- Ag (space group Fm-3m), Ta on Ag's site: RPBE on-site magnetic moment of the solute 0.0 μ_B, difference in total spin moment between the defective and perfect supercells, M(defect) − M(perfect) 0.0 μ_B
- hcp Co (space group P63/mmc), Au on Co's site: RPBE on-site magnetic moment of the solute 0.1 μ_B, difference in total spin moment between the defective and perfect supercells, M(defect) − M(perfect) -1.7 μ_B
- Ni (space group Fm-3m), Pt on Ni's site next to a vacancy of Ni, in the lowest form on its migration path: GGA-PBEsol on-site magnetic moment of the solute 0.3 μ_B, difference in total spin moment between the defective and perfect supercells, M(defect) − M(perfect) -0.6 μ_B
- alpha-iron, silicon on a lattice site (Si_Fe): GGA-PBEsol on-site magnetic moment of the solute 0.0 μ_B, difference in total spin moment between the defective and perfect supercells, M(defect) − M(perfect) -2.9 μ_B